DFT results

- amorphous HfO2 with 6.7 OH/nm², reaction [C4H10O3Si]H* + HfCl4 → [C4H10O3Si]HfCl3* + HCl at a full inhibitor layer of butyltrihydroxysilane (bound by Si(nBu)(OH)3 + OH* → SiC4H11O3* + H2O; 4.2 per nm²), less one molecule per cell,, 10 Pa gas pressure, 1.19 nm² cell: transition-state theory on rev-vdW-DF2//r2SCAN+rVV10 (remark: not checked against measurements; an unconfirmed saddle; one patch of a glass that a learned potential made; the reference layer relaxed to a lower form; with estimated vibrations) log10 of the first-order rate constant for reaction of the adsorbed species, in s⁻¹, at 250 °C 2.0
- α-cristobalite SiO2(101) with 4.9 OCH3 per nm², reaction OMe* + RuO4 → RuO4(OMe)* (bound by one of its O in the place of that OMe), 1.63 nm² cell, gas at 10 Pa: transition-state theory on optB88-vdW//r2SCAN+rVV10 (remark: r2SCAN+rVV10 missed its lab check on sticking probabilities; with estimated vibrations) log10 of the first-order rate constant for reaction of the adsorbed species, in s⁻¹, at 250 °C -0.4